First-principles data

pristine Cu(111) compared to a-HfO2 with a surface OH density of 6.7 per nm², initial uptake of (cyclopentadienyl)tris(dimethylamido)hafnium after the inhibitor butylphosphonic acid (100 Pa; a layer with a one-molecule gap in each cell wherever it stays), precursor at 10 Pa by transition-state theory on optB88-vdW//r2SCAN+rVV10 (no better than guessing on published processes) (remark: r2SCAN+rVV10 missed its lab check on sticking probabilities; first steps on ideal surfaces, not a film's selectivity; one patch of a glass that a learned potential made; this approach missed its lab check on selectivity; uptake on Cu(111) is rough; uptake on HfO2 is rough) => decadic logarithm of the uptake rate ratio r(Cu(111))/r(HfO2) at 150 °C -19.2, decadic logarithm of the uptake rate ratio r(Cu(111))/r(HfO2) at 250 °C -16.6, decadic logarithm of the uptake rate ratio r(Cu(111))/r(HfO2) at 350 °C -13.6